formula; space group; theory; volume [Å³/atom]
YCdSbTe; P3m1; HSE06; 32.5
SbICl2; #62; r2SCAN+rVV10; 32.9
Li4Fe3MoO8; #160; HSE06; 9.1
Na3TaTe4; #215; PBE; 55.2